Calculated properties

[binary-encounter-Bethe (BEB) theory on Hartree-Fock orbitals with an ωB97M-V threshold] gaseous CF3CHFCF3, name: 1,1,1,2,3,3,3-heptafluoropropane (remark: not checked against measurements; its ionization threshold is unsure): total electron-impact ionization cross section at 15 eV = 0.0547 Å², total electron-impact ionization cross section at 20 eV = 0.500 Å², total electron-impact ionization cross section at 30 eV = 3.35 Å², total electron-impact ionization cross section at 50 eV = 7.36 Å², total electron-impact ionization cross section at 70 eV = 9.30 Å², total electron-impact ionization cross section at 100 eV = 10.4 Å²
[r2SCAN + Kubo-Greenwood on PBEsol geometries] vanadium silicide (VSi2) (space group P6222), random distribution of silicon vacancies, 12.2 per 100 lattice sites, or 18% of the Si sites, atoms at rest, averaged over directions (remark: not checked against measurements; the host has few or slow carriers, so it may be off severalfold; the lattice partly rebuilt itself on relaxing; a cell changed shape, which a film might not allow): residual resistivity = 215 μΩ cm, residual resistivity per defect concentration = 18 μΩ cm per % of sites
[RPBE] O vacancy near the interface of amorphous Al2O3 on cubic bixbyite In2O3(001), 5.2 Å into the amorphous Al2O3 from interface 1, total charge 0, reaction: the O vacancy + H2 → 2 H on its cations (remark: one path at one site in one model; not checked against measurements): forward barrier = 0.99 eV, reverse barrier = 2.16 eV, reaction energy (final less initial state) = -1.17 eV
[HSE06 on r2SCAN geometries] amorphous In-Ga oxide (In:Ga = 1:5), Ga atom (neighbours O at 1.87, 1.88, 1.95 and 1.97 Å; nearest metal Ga at 2.87 Å; 1.78 Å from the defect) at an O vacancy (charge +1; the missing O was bonded to 3 Ga; nearest metals Ga at 1.8 Å, Ga at 1.8 Å, Ga at 2.0 Å, Ga at 3.3 Å and Ga at 3.5 Å) (remark: not checked against measurements; a learned potential made the glass; this method's Ga and In couplings were 30 to 70% too small in two measured radicals; the isotropic part lacks core polarization; this form is never the stable one in HSE06): isotropic ⁶⁹Ga hyperfine coupling = 169 MHz, principal ⁶⁹Ga hyperfine value (smallest in size) = 156 MHz, principal ⁶⁹Ga hyperfine value (middle in size) = 157 MHz, principal ⁶⁹Ga hyperfine value (largest in size) = 195 MHz
[r2SCAN-D4//ωB97X-D3(BJ)] reactant complex of the gas-phase oxygen transfer Ir(C2H4)Cp + N2O → IrO(C2H4)Cp + N2, singlet (remark: not checked against measurements): enthalpy at 298 K relative to the separated reactants = -97.7 kJ/mol
[HSE06 ΔSCF on r2SCAN+rVV10 geometries] α-cristobalite SiO2(101) with 4.9 single silanols per nm², C atom (in a molecule with no bond to the surface; bonded to 3 H and N; one of 3 alike) of intact adsorbed NMe3, coverage 0.61 per nm² (remark: its lab check passed, but had no case like this): core-level C 1s binding energy (from the vacuum level of the adsorbate-free surface, calibrated to one measured line) = 291.61 eV
[DD-PBE0 on HSE06 geometries] bixbyite In2O3, Al_In defect, charge +1, spin 1/2, on the In site with 6 O at a mean 2.19 Å, about C2 symmetry, nucleus: In with 5 O at 2.11 to 2.19 Å, 2.53 Å from the atom with the most spin, mean of 2 alike (remark: the isotropic part lacks core polarization): isotropic ¹¹⁵In hyperfine coupling a = -127 MHz, axial ¹¹⁵In hyperfine coupling b (A∥ = a + 2b) = 2.75 MHz
[r2SCAN ΔSCF on r2SCAN+rVV10 geometries] clean (110)-oriented NiAl surface, surface Al atom (bonded to 6 Ni and 4 Al, and to O of the adsorbate; 0.1 Å above the adsorbate-free surface's top heavy atom; one of 2 alike) beside intact adsorbed HCHO, coverage 1.08 per nm² (remark: its lab check passed, but had no case like this; its calibration, in a metal, may not carry over): core-level Al 2p3/2 binding energy (from the Fermi level, calibrated to one measured line) = 72.83 eV
[LDA] anatase TiO2 with 2 Nd for Ti and 1 O vacancy in 16 formula units, lowest arrangement found, stress-free, space group P1, the ideal anatase cell's axes a ≤ b, single domain at 0 K and fixed strain (remark: the same calculation in r2SCAN+rVV10 missed its lab check; the cell is polar, so this may be a frozen ferroelectric's response): permittivity between fields of ±1 MV/cm (along b) = 63.1, polarization induced by 1 MV/cm (along b, in the stiffer sense) = 4.66 μC/cm², energy density stored at 1 MV/cm (along b, in the stiffer sense) = 2.05 J/cm³, polarization induced by 1 MV/cm (along b, in the softer sense) = 6.33 μC/cm², energy density stored at 1 MV/cm (along b, in the softer sense) = 2.07 J/cm³
[RPBE//rev-vdW-DF2] surface reaction C6H6(ads) → cyclo[CCHCHCHCHCH](ads) + H(ads) on Co(0001) (remark: the reactant is unbound in this method, so this means little): activation barrier from the adsorbed reactant = 1.08 eV
[rev-vdW-DF2//r2SCAN+rVV10] initially bare Pt(111), after adsorbing 30.0 O per nm², reaction O(g) → O(surface), 0.80 nm² cell (remark: r2SCAN+rVV10 missed its lab check; a rebuilt layer, which a real surface needn't reach; r2SCAN+rVV10's magnetism here may be an artefact): mean reaction energy (from zero up to this coverage) = -3.94 eV
[binary-encounter-Bethe (BEB) theory on Hartree-Fock orbitals with an ωB97M-V threshold] gaseous SiH2(C2H4), name: (ethylene)dihydridosilicon (remark: not checked against measurements): peak total electron-impact ionization cross section = 9.37 Å², electron energy at the peak of the ionization cross section = 66 eV
[r2SCAN ΔSCF on r2SCAN+rVV10 geometries] Si(100)-2×1 surface saturated with H–Si–Si–OH dimers, all oriented the same way within a row, Cl atom (bonded to Zr; one of 4 alike) of intact adsorbed ZrCl4, coverage 0.85 per nm² (remark: its lab check passed, but had no case like this): core-level Cl 2p3/2 binding energy (from the vacuum level of the adsorbate-free surface, calibrated to one measured line) = 202.73 eV
[PBE0-D3(BJ)//ωB97X-D3(BJ)] the gas-phase dissociation In(acac) → In + acac, acac: acetylacetonato (remark: not checked against measurements): bond dissociation energy at 0 K = 3.78 eV
[rev-vdW-DF2] bare monoclinic ZrO2(-111), ordered monolayer of the carboxylic acid C19H38O2 (R-COOH → RCOO* + H*, R = octadecyl, H* on a surface anion), 4.51 molecules per nm², 2 per cell: number of gauche bonds in the tails = 0 per cell, mean number of bonds to the surface = 1.5 per molecule, mean bond length from the molecule's O to the surface's Zr = 2.22 Å
[DD-RSH-CAM] zinc telluride (ZnTe) (space group F-43m), Ge_Te defect: distance from the Ge atom to its nearest neighbour, Zn (charge -2) = 2.36 Å, displacement of the Ge atom from the lattice site (charge -2) = 0.04 Å
[r2SCAN+rVV10//rev-vdW-DF2] the reaction Co(CH2CHCH2)(CO)3* → Co(CH2CHCH2)(CO)2* + CO* on Co/Si-terminated CoSi(100) (remark: the same calculation in rev-vdW-DF2 missed its lab check; the energy of spin polarization is rev-vdW-DF2's; the slab's lower magnetic state isn't used): activation barrier from the adsorbed reactant = 0.41 eV
[rev-vdW-DF2] CH(SiCl2)CHCHCHCH ring adsorbed on the silicon-terminated (10-11) face of hexagonal MoSi2 (remark: this method missed its lab check; some starts fell apart, so it may be short-lived): formation energy (against HCl(g), SiH4(g), CH4(g) and H2(g)) = 2.34 eV
[RPBE on r2SCAN+rVV10 geometries] lone Ag atom on a substrate-free pristine 1T-HfS2 single layer (remark: the same calculation in r2SCAN+rVV10 missed its lab check; may not be converged): energy relative to the free atom (at the transition state for passing through) = 2.67 eV
[RPBE//rev-vdW-DF2] elementary step cyclo-CH(SiH)CHCHCHCH* → (Cp)* + SiH* on the Si termination of IrSi(011) (cell axes b < a < c) (remark: the saddle has no imaginary mode on a rigid slab): activation barrier from the adsorbed reactant = 0.41 eV
[r2SCAN] tetragonal rutile SnO2, (V_O + V_O) complex, charge +2 (remark: such values missed their lab check, which had only other elements): initial-state Sn 3d binding-energy shift from the perfect crystal (mean over 2 atoms 1.6 Å from the defect's centre) = 1.20 eV, initial-state Sn 3d binding-energy shift from the perfect crystal (mean over 2 atoms 3.6 Å from the defect's centre) = 1.08 eV
[LAK on r2SCAN geometries] amorphous multicomponent oxide with In, Ga and Zn cations in a mole ratio of 4:1:1, O atom (bonded to 2 In and 2 Zn; 3.45 Å from the defect) at interstitial H (charge +1; as a hydroxyl; nearest metals In at 2.6 Å, Zn at 2.6 Å, In at 2.7 Å, In at 2.8 Å and Ga at 3.2 Å) (remark: such values missed their lab check; a learned potential made the glass): quadrupole coupling C_Q of ¹⁷O = 1.86 MHz
[HSE06 on r2SCAN+rVV10 geometries] t-phase ZrO2 (space group P42/nmc) with 6.25 cation% Ce, stress-free, one quasi-random Zr30Ce2O64 cell (remark: the same calculation in r2SCAN+rVV10 missed its lab check): energy relative to the polar Pca21 phase = 22.5 meV per formula unit
[r2SCAN+rVV10] bare anatase TiO2(101), reaction MoO2Cl* → MoO2* + Cl* (further dissociation; following MoO2Cl2 → MoO2Cl* + Cl*; the grafted Mo is bonded to two O of the surface), 1.16 nm² cell: Bader charge of the reacting O atom at the transition state = -1.22 e, Bader charge of the reacting Mo atom at the transition state = 2.69 e, Bader charge of the reacting Cl atom at the transition state = -0.64 e
[r2SCAN ΔSCF on r2SCAN+rVV10 geometries] Ru(0001) surface with a 1/4 ML p(2×2) oxygen adlayer in hcp hollow sites, Ru atom (bonded to 7 C, and to 3 Ru of the surface) of intact adsorbed tricarbonyl(1,3-cyclohexadiene)ruthenium, coverage 0.99 per nm² (remark: not checked against measurements; less sure for a transition metal in a compound): core-level Ru 3d5/2 binding-energy shift (relative to Ru bonded to 7 C in gaseous Ru(chd)(CO)3, after adding the adsorbate-free surface's work function) = -1.50 eV, initial-state part of the Ru 3d5/2 shift (relative to Ru bonded to 7 C in gaseous Ru(chd)(CO)3, after adding the adsorbate-free surface's work function) = 0.91 eV, final-state (screening) part of the Ru 3d5/2 shift (relative to Ru bonded to 7 C in gaseous Ru(chd)(CO)3, after adding the adsorbate-free surface's work function) = -2.41 eV
[r2SCAN] intermetallic Zr2Ni2Sn (space group P4/mbm) (remark: not checked against measurements; the lattice has imaginary phonons at 295 K in one or more functionals): ballistic conductance per area (across the (001) plane) = 0.716 ×10¹⁵ S/m², ballistic conductance per area (across the (100) plane) = 0.281 ×10¹⁵ S/m², ballistic conductance per area (across the (110) plane) = 0.269 ×10¹⁵ S/m², ballistic conductance per area (across the (101) plane) = 0.656 ×10¹⁵ S/m², ballistic conductance per area (across the (111) plane) = 0.610 ×10¹⁵ S/m², ballistic conductance per area (mean over all planes) = 0.450 ×10¹⁵ S/m²
[a collision-limit estimate on ωB97M-V//PBE0-D3(BJ)] the gas-phase reaction InCl2(SMe) → InCl2 + SMe (remark: not checked against measurements): log10 of an upper bound on the high-pressure rate constant in s⁻¹ (200 °C) = -11.6, log10 of an upper bound on the high-pressure rate constant in s⁻¹ (300 °C) = -6.4, log10 of an upper bound on the high-pressure rate constant in s⁻¹ (400 °C) = -2.7
[PBEsol] zirconium iridium boride (ZrIr3B4) (space group P63/m), r2SCAN structure: ballistic conductance per area (across the (0001) plane) = 0.551 ×10¹⁵ S/m², ballistic conductance per area (across the (10-10) plane) = 0.292 ×10¹⁵ S/m², ballistic conductance per area (across the (11-20) plane) = 0.293 ×10¹⁵ S/m², ballistic conductance per area (across the (10-11) plane) = 0.507 ×10¹⁵ S/m²
[rev-vdW-DF2//r2SCAN+rVV10] Mo(110) with 0.9 F per nm² on its terrace, etch step *MoOF2 + *F → MoOF3(g) (the Mo is an adatom, and takes F from the terrace), 1.12 nm² cell (remark: not checked against measurements; a structure isn't fully relaxed): reverse barrier (from the adsorbed products) = 0.13 eV
[r2SCAN+rVV10] amorphous HfO2 with 6.7 OH per nm², C atom (in C8H25N4Sn; bonded to 3 H and N; one of 8 alike) of reacted Sn(NMe2)4 (turned into C8H25N4Sn (with H from the slab, on Hf and O)), coverage 0.84 per nm² (remark: one small patch, and a learned potential made the glass; other products may be lower): shortest bond length C-H = 1.09 Å, longest bond length C-H = 1.10 Å, bond length C-N = 1.44 Å, height above the adsorbate-free surface's top heavy atom = 2.9 Å
[RPBE//r2SCAN+rVV10] silicon (001)-2x1 passivated with hydrogen except at the sites involved, reaction SnCl2(g) → SnCl2* (addition to dangling bonds; the Sn atom bridges the two sites) at the two atoms of one dimer (bare Ge and bare Ge), 2.36 nm² cell (remark: not checked against measurements; one of the step's bonds has already formed): adsorption energy before reaction (negative if bound) = -0.15 eV
[transition-state theory on PBEsol with r2SCAN+rVV10's prefactor] Mo monomer on Ta(110) with a quarter of the first-layer atoms replaced by Ru (remark: not checked against measurements; the added element's arrangement is assumed): rate per path of hopping in the easiest direction (25 °C) = 1.3e-11 s⁻¹, rate per path of hopping in the easiest direction (100 °C) = 7.3e-07 s⁻¹, rate per path of hopping in the easiest direction (250 °C) = 0.19 s⁻¹, rate per path of hopping in the easiest direction (400 °C) = 190 s⁻¹